Computed values

HSE06 run on CsPdCl₃ in No. 221 finished: maximum absolute local magnetic moment on Pd (atomic-sphere integration) = 1.03 μ_B
HSE06 run on Ir₃S₈ in No. 148 finished: maximum absolute local magnetic moment on S (atomic-sphere integration) = 0.27 μ_B
HSE06 run on CuTi₂Te₄ in No. 227 finished: maximum absolute local magnetic moment on Ti (atomic-sphere integration) = 0.73 μ_B
HSE06 run on Sr₂YMnO₅ in No. 36 finished: maximum absolute local magnetic moment on Mn (atomic-sphere integration) = 3.25 μ_B
HSE06 run on CoAs₂O₄ in No. 84 finished: maximum absolute local magnetic moment on Co (atomic-sphere integration) = 2.61 μ_B
HSE06 run on RaBiPtO₆ in No. 149 finished: maximum absolute local magnetic moment on Pt (atomic-sphere integration) = 0.33 μ_B, maximum absolute local magnetic moment on O (atomic-sphere integration) = 0.22 μ_B
HSE06 run on Na₂MnRuO₆ in No. 14 finished: maximum absolute local magnetic moment on Mn (atomic-sphere integration) = 2.50 μ_B, maximum absolute local magnetic moment on Ru (atomic-sphere integration) = 1.04 μ_B, maximum absolute local magnetic moment on O (atomic-sphere integration) = 0.13 μ_B
HSE06 run on MnZrF6 in R-3 finished: maximum absolute local magnetic moment on Mn (atomic-sphere integration) = 4.29 μ_B
HSE06 run on CaMg14FeO16 in Pmmm finished: maximum absolute local magnetic moment on Fe (atomic-sphere integration) = 3.37 μ_B
HSE06 run on KFe(SO4)2·H2O in P21/m finished: maximum absolute local magnetic moment on Fe (atomic-sphere integration) = 4.08 μ_B
HSE06 run on SrAg₂CuF₆ in No. 14 finished: maximum absolute local magnetic moment on Cu (atomic-sphere integration) = 0.83 μ_B
HSE06 run on K₂Co₂PaO₆ in No. 1 finished: maximum absolute local magnetic moment on Co (atomic-sphere integration) = 2.81 μ_B, maximum absolute local magnetic moment on O (atomic-sphere integration) = 0.26 μ_B
HSE06 run on Li7CrN4 in P42/nmc finished: maximum absolute local magnetic moment on Cr (atomic-sphere integration) = 0.81 μ_B
HSE06 run on lepidocrocite (FeO2H) in Cmcm finished: maximum absolute local magnetic moment on Fe (atomic-sphere integration) = 4.01 μ_B, maximum absolute local magnetic moment on O (atomic-sphere integration) = 0.17 μ_B [measured: FeO2H (α (goethite), Pnma): ordered moment 4 μB (for Fe)]
HSE06 run on Cs6TaP4 in P63mc finished: maximum absolute local magnetic moment on P (atomic-sphere integration) = 0.17 μ_B
HSE06 run on CeAc₂N₃ in No. 36 finished: maximum absolute local magnetic moment on Ce (atomic-sphere integration) = 0.81 μ_B